{"compound": "isolated Os atom adsorbed on the basal plane of single-layer 1T-HfS₂", "method": "r2SCAN+rVV10", "adatom–S bond length (shortest) at the lowest-barrier diffusion transition state [Å]": 2.27, "height above the topmost atom of the clean surface at the saddle point of the lowest-barrier hop [Å]": 0.14, "Bader charge at the transition state of the lowest-barrier hop [e]": -0.01, "abs(m_s) of the adatom from Hirshfeld partitioning, saddle point of the lowest-barrier hop [μB]": 0.00}